DFT results

Q: What does r2SCAN give for tetragonal CdMg₃Te₄ (P-4m2)?
A: The dE_g/dT due to thermal expansion at 300 K is -0.11 meV/K, the zero-point lattice expansion (ZPLE) contribution to the band gap ZPR is -19 meV and the lattice-expansion term of the band-gap renormalisation at 300 K is -38 meV.

Q: What does r2SCAN give for monoclinic AlCuSrSe₃ (P2₁/m)?
A: The electron Fröhlich coupling constant is 1.37, the polaron binding energy for electrons is 40 meV, the polaron effective mass m*p (electron) is 0.72 m0, the dimensionless Fröhlich hole–phonon coupling constant is 1.97, the binding energy E_pol of a hole polaron is 58 meV and the polaron-renormalised hole mass is 1.4 m0.

Task: estimate the r2SCAN+rVV10 and r2SCAN result for trigonal Cu₃CsS₂ (P-3m1).
Answer: vibrational frequency with the highest IR intensity 355 cm⁻¹, IIR of the strongest band 194 km/mol, total intensity of the IR-active modes 339 km/mol and highest polar longitudinal optical phonon frequency 441 cm⁻¹

Task: estimate the r2SCAN result for monoclinic Bi₆TiO₁₆P₂ (C2).
Answer: highest electromechanical coupling k² in the thickness-shear mode 8.4 %, largest effective e31 of a substrate-clamped film 1.14 C/m2 and maximum thin-film energy harvesting figure of merit 3.8 GPa

Task: estimate the r2SCAN result for monoclinic TiNa₂OS₂ (P2₁/c).
Answer: highest polar longitudinal optical phonon frequency 811 cm⁻¹

Task: estimate the r2SCAN result for PtRhF6 (P-1) (at 300 K).
Answer: frequency below which phonons contribute 50% of κL in 100 nm grains 76 cm⁻¹ and frequency below which phonons contribute 90% of κL in 100 nm grains 174 cm⁻¹

Task: estimate the r2SCAN with spin–orbit coupling result for electrons as charge carriers in orthorhombic CaB₅O₇F₃ (Cmc2₁).
Answer: thermopower at 900 K for a doping level of 1e+18 cm⁻³ -575 uV/K, thermopower at 900 K for a doping level of 1e+19 cm⁻³ -378 uV/K, thermopower at 900 K for a doping level of 1e+20 cm⁻³ -189 uV/K and thermopower at 900 K for a doping level of 1e+21 cm⁻³ -39 uV/K

Q: What does HSE06 give for CaFeF6 (P-1)?
A: The ε_inf is 2.45, the refractive index is 1.56, the optical anisotropy Δn is 0.042, the sub-bandgap reflectance is 0.048 and the clamped-ion polarisability is 8.57 Å³ per formula unit.

Q: What does r2SCAN and HSE06 give for triclinic NbBa₃O₆ (P1)?
A: The vibrational frequency with the highest IR intensity is 446 cm⁻¹, the IIR of the strongest band is 1409 km/mol, the total intensity of the IR-active modes is 8694 km/mol and the highest polar longitudinal optical phonon frequency is 746 cm⁻¹.

Q: What does HSE06 with spin–orbit coupling give for electrons as charge carriers in orthorhombic PbCs₂O₃ (Cmcm)?
A: The thermopower at 900 K for a doping level of 1e+18 cm⁻³ is -549 uV/K, the thermopower at 900 K for a doping level of 1e+19 cm⁻³ is -353 uV/K, the thermopower at 900 K for a doping level of 1e+20 cm⁻³ is -171 uV/K and the thermopower at 900 K for a doping level of 1e+21 cm⁻³ is -57 uV/K.

Task: estimate the r2SCAN+rVV10 and r2SCAN result for orthorhombic In₂Ba₃P₄ (Pnnm).
Answer: vibrational frequency with the highest IR intensity 234 cm⁻¹, IIR of the strongest band 963 km/mol, total intensity of the IR-active modes 4473 km/mol and highest polar longitudinal optical phonon frequency 317 cm⁻¹

Task: estimate the r2SCAN result for orthorhombic zinc oxysulfate (Zn₃O(SO₄)₂) (Cmcm) (remark: has imaginary modes).
Answer: ε_inf 2.80, refractive index 1.67, optical anisotropy Δn 0.020, sub-bandgap reflectance 0.064, clamped-ion polarisability 15.5 Å³ per formula unit and highest polar longitudinal optical phonon frequency 1290 cm⁻¹

Q: What does r2SCAN and HSE06 give for La6FeSn2S14 (P3)?
A: The ε(0) is 18.3.

Q: What does r2SCAN give for monoclinic CdAg₂SiTeS₃ (Cm)?
A: The ε_inf is 6.68, the ionic dielectric constant is 3.24, the refractive index is 2.58, the optical anisotropy Δn is 0.115, the sub-bandgap reflectance is 0.195 and the clamped-ion polarisability is 30.2 Å³ per formula unit.

Q: What does r2SCAN+rVV10 give for tetragonal GaIn₃Te₄ (I-42m)?
A: The dNN(Ga–Te) is 2.66 angstrom, the dNN(In–Te) is 2.81 angstrom and the NN In–In separation is 3.48 angstrom.

Task: estimate the HSE06 with spin–orbit coupling result for electrons as charge carriers in orthorhombic TiMgN₂ (Pnma).
Answer: thermopower at 300 K for a doping level of 1e+18 cm⁻³ -505 uV/K, thermopower at 300 K for a doping level of 1e+19 cm⁻³ -308 uV/K, thermopower at 300 K for a doping level of 1e+20 cm⁻³ -127 uV/K and thermopower at 300 K for a doping level of 1e+21 cm⁻³ -28 uV/K